- C54 TiSi₂ [Fddd, no. 70], diffusion of the Pd_{Ti}-V_{Ti} complex, path: the lowest for long-range travel: PBEsol (remark: a rival form or path lies close; not checked against measurements) Em(ΔV/V0 = -1.5%, hydrostatic strain) 4.472 eV, Em(ΔV/V0 = +1.5%, hydrostatic strain) 4.235 eV, Em at -2% biaxial (001) in-plane strain 4.555 eV, Em at +2% biaxial (001) in-plane strain 4.064 eV, activation energy for migration with uniaxial stress along [100] giving -1% strain 4.417 eV, activation energy for migration with uniaxial stress along [100] giving +1% strain 4.277 eV
- HfZrO₄ [Pc, no. 7], Co_{Hf}, net spin moment: 5 μB for charge 0, 4 μB for charge -1: r2SCAN (remark: the same atoms are lower as another defect; the spin is unsure; such values missed their lab check) Franck–Condon shift dFC in charge state 0, from the geometry of charge state -1 0.63 eV, Huang–Rhys factor on the q = 0 potential energy surface, starting from the q = -1 structure 13, effective phonon frequency ħΩ for charge state 0 in the 0/-1 configuration coordinate diagram 36 meV, Franck–Condon shift dFC in charge state -1, from the geometry of charge state 0 0.70 eV, Huang–Rhys factor on the q = -1 potential energy surface, starting from the q = 0 structure 14, effective phonon frequency ħΩ for charge state -1 in the 0/-1 configuration coordinate diagram 38 meV
- hydroxylated anatase TiO2(001), with 4.7 terminal OH per nm², after replacing 3.1 OH per nm² by Br, 1.28 nm² cell: RPBE//r²SCAN+rVV10 vacuum level shift relative to the unmodified surface, referenced to the electrostatic potential deep in the slab 0.59 eV
- reaction Ti(cyclo[CCHCHCHCH])(CH3)2(Cp)* → Ti(CH3)2(Cp)* + cyclo[CCHCHCHCH]* on N/Ti-terminated TiN(100): harmonic transition-state theory on optB88-vdW//rev-vdW-DF2 (remark: the same calculation in rev-vdW-DF2 missed its lab check on barriers; only an estimate, as no saddle converged) log10 of the forward rate coefficient in s⁻¹ at 200 °C 7.2, log10 of the forward rate coefficient in s⁻¹ at 300 °C 8.3, log10 of the forward rate coefficient in s⁻¹ at 400 °C 9.1
- an O vacancy with 2 Al in place of 2 Hf beside it near the interface of amorphous HfO2 on amorphous In3GaZn2O8, 0.1 Å into the amorphous HfO2 from interface 1: TASK (remark: one site in one model; one charge is only metastable; a nearby site is lower; a lower state of another sort isn't counted; includes a wider rearrangement of the stack; the same calculation in HSE06 missed its lab check) (+2/0) charge transition level above the VBM of amorphous In₃GaZn₂O₈ -0.05 eV
- amorphous Al₂O₃ with 7.2 OH groups/nm², surface Al atom (bonded to 5 O, and to O of the adsorbate; 1.9 Å below the adsorbate-free surface's top heavy atom) beside intact adsorbed tBuOH, coverage = 0.90/nm2: PBEsol ΔSCF on r²SCAN+rVV10 geometries (remark: one small patch, and a learned potential made the glass; the surface is metastable, as it has a lower form; its calibration, in a metal, may not carry over) Al 2p3/2 BE (vs. E_vac of the adsorbate-free surface, one-point calibration to experiment) 79.68 eV
- HfF₄(100) with one added HfF₄ unit, reaction Hf* + 4 F* + H2(g) → HfHF3(g) + HF(g) at the added Hf atom (originally bonded to 6 F), 1.52 nm² supercell: r²SCAN+rVV10 (remark: this method missed its lab check on which materials etch) net reaction energy per atom removed 4.27 eV
- reaction cyclo[C(CH3)(SiCl2)CHCHCHCH]* → (MeCp)* + SiCl2* on Si-terminated ZrSi2(021) (axes c < a < b): harmonic transition-state theory on optB88-vdW//rev-vdW-DF2 (remark: the same calculation in rev-vdW-DF2 missed its lab check on barriers) log10 of the forward rate coefficient in s⁻¹ at 200 °C 6.2, log10 of the forward rate coefficient in s⁻¹ at 300 °C 7.5, log10 of the forward rate coefficient in s⁻¹ at 400 °C 8.4, log₁₀(k_−1/s⁻¹), reverse step, per site with θ = 1 for each reacting adsorbate, T = 300 °C 1.5
- one Co atom on free-standing monolayer h-BN with an isolated B vacancy, rim-substituted by 3 O atoms: HSE06+rVV10 on r²SCAN+rVV10 geometries (remark: not checked against measurements; assumes that the spin changes freely) energy barrier for passing through the monolayer from the landing site 2.40 eV
- gaseous BH2(OEt), name: ethoxyborane: binary-encounter-Bethe (BEB) theory on Hartree-Fock orbitals with an ωB97M-V threshold (remark: not checked against measurements) total electron impact ionisation cross-section at 12 eV 0.0836 Å², total electron impact ionisation cross-section at 15 eV 0.631 Å², total electron impact ionisation cross-section at 20 eV 2.42 Å², total electron impact ionisation cross-section at 30 eV 5.50 Å², total electron impact ionisation cross-section at 50 eV 8.23 Å², total electron impact ionisation cross-section at 70 eV 8.96 Å²
- Si [Fd3̄m, no. 227], stretched along [100] with all other stress components relaxed to a constant 2 GPa hydrostatic tension, stress and strain in excess of their hydrostatic values: r2SCAN lateral strain ε_lat normal to the plane containing the load axis and [010] at 30% longitudinal tensile strain -3.9 %, lateral strain ε_lat normal to the plane containing the load axis and [010] at 32.5% longitudinal tensile strain -5.1 %
- gas-phase reaction Al(dmap)(CH3)2 → Al(CH3N(CH3)CHCH(CH3)O)(CH3) + CH4, dmap: 1-dimethylamino-2-propoxide: r²SCAN+rVV10//PBE0-D3(BJ) (remark: the same calculation in ωB97M-V missed its lab check on main-group barriers) ΔH‡(298 K), single step 242.7 kJ mol⁻¹
- amorphous Ga-Zn oxide (Ga:Zn = 1:1), O atom (bonded to 2 Ga and 1 Zn; 3.24 Å from the defect) at an O vacancy (charge +2; the missing O was bonded to 2 Ga and 1 Zn; nearest metals Zn at 2.7 Å, Ga at 2.7 Å, Ga at 3.1 Å, Zn at 3.7 Å and Ga at 3.8 Å): r2SCAN (remark: such values missed their lab check; a learned potential made the glass) ¹⁷O QCC (C_Q) 6.82 MHz, EFG asymmetry parameter η 0.43
- amorphous SiO₂ with 4.1 OH/nm², reaction O-H* + HfI4 → O-HfI3* + HI at a full inhibitor layer of bis(dimethylamino)dimethylsilane (bound by SiMe2(NMe2)2 + H* → SiC4H12N* + C2H7N; 2.1 per nm²), less one molecule per cell,, in-plane cell area 1.45 nm², pressure of the gas 10 Pa: transition-state theory on HSE06-D3(BJ)//r²SCAN+rVV10 (remark: not checked against measurements; an unconfirmed saddle; one patch of a glass that a learned potential made; the reference layer relaxed to a lower form; the separated products may be too high; the slab has a lower form; with estimated vibrations) lg(r_net / s⁻¹) per site, competing pathways excluded, T = 150 °C 3.9, lg(r_net / s⁻¹) per site, competing pathways excluded, T = 250 °C 3.5, lg(r_net / s⁻¹) per site, competing pathways excluded, T = 350 °C 2.8
- amorphous InGaZnO₄ with 6.9 OH groups/nm², C atom (in a molecule with no bond to the surface; bonded to 3 C and Ru; one of 2 alike) of intact adsorbed Ru(EtCp)2, coverage = 0.86/nm2: r²SCAN ΔSCF on r²SCAN+rVV10 geometries (remark: not checked against measurements; one small patch, and a learned potential made the glass; the surface is metastable, as it has a lower form) core-level C 1s binding-energy shift (relative to C bonded to 3 C and Ru in gaseous Ru(EtCp)2) -0.41 eV, initial-state part of the C 1s shift (relative to C bonded to 3 C and Ru in gaseous Ru(EtCp)2) 0.37 eV, final-state (screening) part of the C 1s shift (relative to C bonded to 3 C and Ru in gaseous Ru(EtCp)2) -0.78 eV
- fcc Ag symmetric tilt Σ5 (210)/[001] GB with Te solute, 0.75 nm² per solute atom: PBEsol (remark: only its sign in r2SCAN was checked against measurements) change in ideal work of separation per segregant atom, Rice-Wang thermodynamic model, segregant at its most favourable site on either fracture surface (negative if embrittling) -1.14 eV
- third intermediate in the aqueous cleavage of the Si-N bond of Si(NH2)2(OH)-NHSiH3 (a cluster model of silicon nitride) by H2F3⁻, 3 further explicit waters, etchant at 1 mol/L, associative path; at this point: adduct: ωB97M-V/SMD//B3LYP-D4 WBI of the Si–N bond to the leaving group 0.66, q_IAO(central Si) 1.83 e, IAO atomic charge on the departing N atom -1.19 e
- clean (0001) facet of Ru, reaction [C2H5O]* + Hf(NMe2)4 → NMe2* + [C2H5O]Hf(NMe2)3 (Hf(NMe2)4 = tetrakis(dimethylamido)hafnium) at a full inhibitor layer of ethanol (bound by EtOH → C2H5O* + ½ H2; 5.7 per nm²), surface cell area 1.57 nm²: optB88-vdW//r²SCAN+rVV10 (remark: not checked against measurements; the separated products may be too high) reaction energy including product desorption, relative to the separated reactants 0.95 eV
- gaseous PHCl⁺, singlet, cation of: chlorohydridophosphorus: ωB97X-D3(BJ) E_ZPE 0.252 eV
- gas-phase dissociation SiBr(OMe) → Si(OMe) + Br: B2GP-PLYP-D3(BJ)//ωB97X-D3(BJ) (remark: not checked against measurements) D_0 3.91 eV
- hydroxylated (111) surface of bixbyite-type In₂O₃ with a bridging OH coverage of 3.4 nm⁻², surface In atom (bonded to 5 O; 1.3 Å below the surface's top heavy atom; one of 3 alike): PBEsol ΔSCF on r²SCAN+rVV10 geometries (remark: its calibration, in a metal, may not carry over) In 3d5/2 XPS binding energy on the vacuum scale with single-line experimental calibration 448.39 eV
- GaN, B_{Ga}–Mg_{Ga} center, charge -1, C1 symmetry, local vibrational mode: the 5th highest of 8, in a phonon gap: r2SCAN fraction of the mode's kinetic energy on one N atom 1.71 Å from the defect B atom 0.35, KE(defect B)/KE(mode) 0.27, fraction of the mode's kinetic energy on one N atom 1.69 Å from the defect B atom 0.17, fraction of the mode's kinetic energy on one N atom 1.67 Å from the defect B atom 0.02, angle between the c axis and the displacement of the defect B atom 24 °
- uncovered (111) face of rhodium, surface Rh atom (bonded to H and 9 Rh, and to Si of the adsorbate; 0.1 Å above the adsorbate-free surface's top heavy atom) beside reacted SiH2I2 (split into SiH (on Rh), H (on Rh) and 2 × I (on Rh)), coverage = 1.01/nm2: RPBE ΔSCF on r²SCAN+rVV10 geometries (remark: its lab check passed, but had no case like this; other products may be lower) Rh 3d5/2 BE (vs. EF, one-point calibration to experiment) 307.05 eV, Rh 3d5/2 chemical shift referenced to the substrate's own Rh 3d5/2 line -0.17 eV
- monoclinic (P21/c) Hf0.5Zr0.5O2 with Ga on 12.5% of the cation sites and Ta on 12.5% of the cation sites, stress-free, one quasi-random Hf12Zr12Ga4Ta4O64 cell: r²SCAN+rVV10 (remark: not checked against measurements) average ion-clamped dielectric constant ε∞ 4.78